Calculated properties

| formula | symmetry | case | functional | average of the two in-plane principal stresses (tension taken as positive) [GPa] |
|---|---|---|---|---|
| CaOF | C2/m | +3.6% biaxial strain in the (001) plane | r²SCAN | 4.708 |
| CF-type monocalcium aluminate | - | (001) plane strained biaxially by -3% | r²SCAN | -14.15 |
| Ba3IrO6 | C2/m, monoclinic | (010) plane strained biaxially by +2.4%, remaining dimensions unchanged | r²SCAN | 4.619 |
| U3ReO12 | Im-3m, cubic | (110) plane strained biaxially by +2.25%, remaining dimensions unchanged | r²SCAN | 7.115 |
| Sb2InSn | P4/mmm, tetragonal | (001) plane strained biaxially by -3% | r2SCAN-L | -5.190 |
| ordered Ga0.5Al0.5Bi | Pmm2, orthorhombic | (001) plane strained biaxially by +3% | BEEF-vdW | 1.457 |
| In2AlN2As | P3m1 | +1% biaxial strain in the (0001) plane | r²SCAN | 1.861 |
| TiOsFeAl | F-43m, cubic | (001) plane strained biaxially by +1.2% | r²SCAN | 3.559 |
| CrMn2Co | Fm-3m, cubic | (110) plane strained biaxially by +2.4%, remaining dimensions unchanged | r²SCAN | 2.394 |
| ordered ZnGa0.5Al0.5 | C2/m, monoclinic | (001) plane strained biaxially by -2.4% | HSE | -0.436 |
| Au12Zn3Cu | Im-3m, cubic | (001) plane strained biaxially by +2.4%, remaining dimensions unchanged | r²SCAN | 6.277 |
| Sc2ZnSb4 | P-4m2, tetragonal | (001) plane strained biaxially by +1.6%, remaining dimensions unchanged | vdW-DF2 | 1.786 |